an O vacancy near the interface of SiO2 on the polar faces of 4H-SiC (model 3) (1.1 Å into the amorphous SiO2 from interface 1, the Si face, (0001), of 4H-SiC against SiO2, at a site bonded to 2 Si) was studied in r²SCAN (remark: one site in one model; one charge is only metastable; the same calculation in HSE06 missed its lab check), where its Fermi level above the 4H-SiC VBM at which charge states 0 and -1 have equal formation energy equals 3.05 eV.